Compound & Space group & Case & Method & Remark & Result & lab value \\
\hline
marcasite FeS2 & Pnnm & - & r²SCAN & doubtful & CBM effective mass 1.59 m0 & - \\
Hf3ZrN2 & Amm2 & -2% biaxial strain in the (001) plane & GGA-PBE & - & unit-cell parameter a 3.206 angstrom; b-axis lattice constant 7.413 angstrom; lattice constant c 7.716 angstrom; calculated density 11.86 g/cm³; average nearest-neighbor distance ⟨d$_{NN}$⟩ 2.215 angstrom; shortest Hf–neighbor distance in the first coordination shell 2.191 angstrom & - \\
Ga3As2Sb & Imm2 & +1.5% biaxial strain in the (001) plane, other dimensions held & GGA-PBEsol & - & calculated band gap 0.00 eV & - \\
Heusler VFe$_2$Sn & - & - & GGA-PBEsol & not the ground state & magnetization M 0.22 Bohr magnetons per atom & - \\
Y$_2$LuScO$_6$ & P3m1, no. 156 & +1.5% biaxial strain parallel to (0001) & GGA-PBE & - & calculated min. direct gap 4.102 eV & - \\
PdSe & P4$_2$/m, no. 84 & - & LDA & doubtful: it includes the strain energy of another functional's geometry & E$_{form}$ -0.30 eV per atom & - \\
CuSnZn$_2$O$_4$ & C2/m, no. 12 & - & SevenNet-l3i5 (machine-learned potential) & - & K$_0$ 67 GPa & - \\
ZrTiO4 & Cmmm & on the lattice of GeTiO4 & GGA-PBE & - & average nearest-neighbor distance ⟨d$_{NN}$⟩ 1.909 angstrom; mean bond length between the Zr site and its 6 nearest neighbours 2.007 angstrom & - \\
HfPbSiGeO$_8$ & Imm2, no. 44 & - & GGA-PBEsol & - & E$_{form}$ -2.15 eV per atom & - \\
willemite-II Si$_3$N$_4$ & - & - & GGA-PBE & - & calculated density 3.411 g/cm³; average nearest-neighbor distance ⟨d$_{NN}$⟩ 1.756 angstrom; unit-cell parameter a 6.489 angstrom; minimum distance from Si to any other atom 1.756 angstrom & Si3N4 (phase not stated): density = 3.1 g/cm³ (bulk) \\
LaCeAl2Sn2 & P-6m2, no. 187 & - & GGA-PBEsol & - & calculated density 6.294 g/cm³; average nearest-neighbor distance ⟨d$_{NN}$⟩ 2.855 angstrom; unit-cell parameter a 4.548 angstrom; lattice constant c 16.80 angstrom; mean bond length between the Al site and its 3 nearest neighbours 2.629 angstrom & - \\
RbSn2P3O12 & R-3 & +1.6% uniaxial strain along [0001], other dimensions held & GGA-PBEsol & - & CBM effective mass 0.51 m0 & - \\